r²SCAN + a Boltzmann size-effect model gives CrB-type YSi (single-crystalline, (010) top surface, I ∥ [001], specularity parameter p = 0 at all surfaces) (remark: not checked against measurements; its bulk resistivity comes from a calculation that missed its lab check) a 295 K resistivity of a square nanowire, 5 nm × 5 nm cross-section of 20.3 μΩ-cm, a 295 K resistivity of a square nanowire, 10 nm × 10 nm cross-section of 16.0 μΩ-cm and a 295 K resistivity of a square nanowire, 20 nm × 20 nm cross-section of 13.8 μΩ-cm.
r²SCAN + a Boltzmann size-effect model predicts that NiAs-type BiPt (grain-boundary-free, perfectly rough surfaces (p = 0), orientationally averaged) (remark: not checked against measurements; its bulk resistivity comes from a calculation that missed its lab check) has a 295 K resistivity of a square nanowire, 5 nm × 5 nm cross-section of 31.8 μΩ-cm, a 295 K resistivity of a square nanowire, 10 nm × 10 nm cross-section of 21.5 μΩ-cm, a 295 K resistivity of a square nanowire, 20 nm × 20 nm cross-section of 16.4 μΩ-cm and a 295 K resistivity of a square nanowire, 50 nm × 50 nm cross-section of 13.4 μΩ-cm.
r²SCAN + a Boltzmann size-effect model predicts that tetragonal Co2YB2 (I4/mmm, tetragonal) (single-crystalline, (101) top surface, I ∥ [010], specularity parameter p = 0 at all surfaces) (remark: not checked against measurements; its bulk resistivity comes from a calculation that missed its lab check) has a 295 K resistivity of a square nanowire, 5 nm × 5 nm cross-section of 54.5 μΩ-cm, a 295 K resistivity of a square nanowire, 10 nm × 10 nm cross-section of 34.0 μΩ-cm and a 295 K resistivity of a square nanowire, 20 nm × 20 nm cross-section of 23.7 μΩ-cm.
r²SCAN + a Boltzmann size-effect model predicts that trigonal Ta2N (P-3m1, trigonal) (single-crystalline, (10-10) top surface, I ∥ [-12-10], specularity parameter p = 0 at all surfaces) (remark: not checked against measurements; its bulk resistivity comes from a calculation that missed its lab check) has a 295 K resistivity of a square nanowire, 5 nm × 5 nm cross-section of 46.5 μΩ-cm, a 295 K resistivity of a square nanowire, 10 nm × 10 nm cross-section of 33.9 μΩ-cm and a 295 K resistivity of a square nanowire, 20 nm × 20 nm cross-section of 27.8 μΩ-cm.
r²SCAN + a Boltzmann size-effect model gives GaV2C MAX phase (monocrystalline with (11-20) top facet, current flow in the plane of that facet and normal to [1-100], zero surface specularity) (remark: not checked against measurements; its bulk resistivity comes from a calculation that missed its lab check) a 295 K resistivity of a square nanowire, 5 nm × 5 nm cross-section of 82.8 μΩ-cm, a 295 K resistivity of a square nanowire, 10 nm × 10 nm cross-section of 62.5 μΩ-cm and a 295 K resistivity of a square nanowire, 20 nm × 20 nm cross-section of 52.0 μΩ-cm.
r²SCAN + a Boltzmann size-effect model predicts that orthorhombic Pt2MgCa2 (Immm, orthorhombic) (monocrystalline with (111) top facet, current flow in the plane of that facet and normal to [1-10], zero surface specularity) (remark: not checked against measurements; its bulk resistivity comes from a calculation that missed its lab check) has a 295 K resistivity of a square nanowire, 5 nm × 5 nm cross-section of 48.9 μΩ-cm, a 295 K resistivity of a square nanowire, 10 nm × 10 nm cross-section of 30.1 μΩ-cm and a 295 K resistivity of a square nanowire, 20 nm × 20 nm cross-section of 20.6 μΩ-cm.
r²SCAN + a Boltzmann size-effect model predicts that anti-rutile Ti2N (monocrystalline with (001) top facet, current flow in the plane of that facet and normal to [100], zero surface specularity) (remark: not checked against measurements; its bulk resistivity comes from a calculation that missed its lab check) has a 295 K resistivity of a square nanowire, 5 nm × 5 nm cross-section of 79.2 μΩ-cm, a 295 K resistivity of a square nanowire, 10 nm × 10 nm cross-section of 57.6 μΩ-cm and a 295 K resistivity of a square nanowire, 20 nm × 20 nm cross-section of 47.0 μΩ-cm.
r²SCAN + a Boltzmann size-effect model predicts that Heusler Cu2HfAl (Fm-3m) ((111) top surface, current along [10-1], single crystal with fully diffuse surfaces) (remark: not checked against measurements; its bulk resistivity comes from a calculation that missed its lab check) has a 295 K resistivity of a square nanowire, 5 nm × 5 nm cross-section of 39.7 μΩ-cm, a 295 K resistivity of a square nanowire, 10 nm × 10 nm cross-section of 25.6 μΩ-cm and a 295 K resistivity of a square nanowire, 20 nm × 20 nm cross-section of 18.8 μΩ-cm.
PBEsol + a Boltzmann size-effect model gives Mo3B2 (P4/mbm) (averaged over orientations, single crystal with fully diffuse surfaces) (remark: not checked against measurements; its bulk resistivity comes from a calculation that missed its lab check) a 295 K resistivity of a square nanowire, 5 nm × 5 nm cross-section of 39.1 μΩ-cm, a 295 K resistivity of a square nanowire, 10 nm × 10 nm cross-section of 29.7 μΩ-cm, a 295 K resistivity of a square nanowire, 20 nm × 20 nm cross-section of 25.2 μΩ-cm and a 295 K resistivity of a square nanowire, 50 nm × 50 nm cross-section of 22.6 μΩ-cm.
r²SCAN + a Boltzmann size-effect model gives Heusler InNi2Mg (Fm-3m, cubic) (single-crystalline, (001) top surface, I ∥ [110], specularity parameter p = 0 at all surfaces) (remark: not checked against measurements; its bulk resistivity comes from a calculation that missed its lab check) a 295 K resistivity of a square nanowire, 5 nm × 5 nm cross-section of 24.0 μΩ-cm, a 295 K resistivity of a square nanowire, 10 nm × 10 nm cross-section of 15.2 μΩ-cm and a 295 K resistivity of a square nanowire, 20 nm × 20 nm cross-section of 10.8 μΩ-cm.
PBEsol + a Boltzmann size-effect model predicts that rhombohedral Ni3Mg2Si (R-3m, rhombohedral) (grain-boundary-free, perfectly rough surfaces (p = 0), orientationally averaged) (remark: not checked against measurements; its bulk resistivity comes from a calculation that missed its lab check) has a 295 K resistivity of a square nanowire, 5 nm × 5 nm cross-section of 69.7 μΩ-cm, a 295 K resistivity of a square nanowire, 10 nm × 10 nm cross-section of 44.2 μΩ-cm, a 295 K resistivity of a square nanowire, 20 nm × 20 nm cross-section of 31.1 μΩ-cm and a 295 K resistivity of a square nanowire, 50 nm × 50 nm cross-section of 23.2 μΩ-cm.
r²SCAN + a Boltzmann size-effect model predicts that L21 ZnNi2Ge (single-crystalline, (001) top surface, I ∥ [110], specularity parameter p = 0 at all surfaces) (remark: not checked against measurements; its bulk resistivity comes from a calculation that missed its lab check) has a 295 K resistivity of a square nanowire, 5 nm × 5 nm cross-section of 30.0 μΩ-cm, a 295 K resistivity of a square nanowire, 10 nm × 10 nm cross-section of 22.1 μΩ-cm and a 295 K resistivity of a square nanowire, 20 nm × 20 nm cross-section of 18.0 μΩ-cm.